Calculated properties

formula  case  functional  remark  E_seg vs. substitutional solute in bulk Ru (E_seg < 0: segregation favored) [eV]
Ti segregating to the (213̄1) twin boundary of hexagonal close-packed Ru  most open Ru substitutional site, solute coverage 1/0.93 nm⁻²  r²SCAN  this method missed its lab check  -0.50